DFT results

With PBEsol on rescaled r²SCAN geometries, we obtain for B trapped at a vacancy of Al in Al3Sc in Pm-3m (remark: not checked against measurements) a log₁₀ cv for 50% B trapping at 100 °C (cv in vacancies per host atom) of -13.7, a log₁₀ cv for 50% B trapping at 400 °C (cv in vacancies per host atom) of -8.3 and a log₁₀ cv for 50% B trapping at 800 °C (cv in vacancies per host atom) of -5.8.
With PBEsol on rescaled r²SCAN geometries, we obtain for one boron atom captured by a single vacancy in Mo in Im-3m (remark: not checked against measurements) a log₁₀ cv for 50% B trapping at 100 °C (cv in vacancies per host atom) of -39.1, a log₁₀ cv for 50% B trapping at 400 °C (cv in vacancies per host atom) of -22.4 and a log₁₀ cv for 50% B trapping at 800 °C (cv in vacancies per host atom) of -14.7.
With r²SCAN+rVV10 on rescaled r²SCAN geometries, we obtain for B trapped at a vacancy of Ti in TiSi in Pnma (remark: not checked against measurements) a log₁₀ cv for 50% B trapping at 100 °C (cv in vacancies per host atom) of -16.9, a log₁₀ cv for 50% B trapping at 400 °C (cv in vacancies per host atom) of -9.6 and a log₁₀ cv for 50% B trapping at 800 °C (cv in vacancies per host atom) of -6.2.
Calculations on one B atom captured by the Ni monovacancy in Ni3Al in Pm-3m with PBEsol on rescaled r²SCAN geometries (remark: not checked against measurements; run without spin, though r2SCAN would give the crystal moments) yield a log₁₀ cv for 50% B trapping at 100 °C (cv in vacancies per host atom) of -6.7, a log₁₀ cv for 50% B trapping at 400 °C (cv in vacancies per host atom) of -4.3 and a log₁₀ cv for 50% B trapping at 800 °C (cv in vacancies per host atom) of -3.1.